[rVV10] orthorhombic Y2OS2 (space group Cmc21): m_e* = 0.62 m_e
[DFT (LDA)] tetragonal cadmium silver gallium telluride (Cd2AgGaTe4) (space group I-42m): m_e* = 0.04 m_e
[DFT (PBEsol)] triclinic MgInAlSeS3 (space group P1): m_e* = 0.26 m_e
[SCAN+rVV10] rhombohedral zinc hafnium oxide (ZnHfO3) (space group R3c): m_e* = 0.41 m_e
[mBEEF] monoclinic Rb2ZrClI3Br2 (space group Cm) (remark: doubtful): m_e* = 1.89 m_e
[DFT (r2SCAN)] rhombohedral CdScAsSe (space group R3m): m_e* = 0.22 m_e
[HISS] trigonal ordered Sn0.0625Ge0.75Si0.1875 (space group P3m1): m_e* = 0.14 m_e
[DFT (PBEsol)] orthorhombic Cs3Rb3Zn2HgTe3 (space group Imm2) (remark: doubtful): m_e* = 0.32 m_e
[SCAN+rVV10] orthorhombic YSeI (space group Pmmn) (remark: doubtful): m_e* = 0.65 m_e
[r2SCAN+D4] cubic Li6PO5F (space group F-43m): m_e* = 0.65 m_e
[DFT (r2SCAN)] rhombohedral Cd2Zn2S3Se (space group R3m): m_e* = 0.16 m_e
[optPBE-vdW] Rb2AgZrOF5 (space group I4mm): m_e* = 0.57 m_e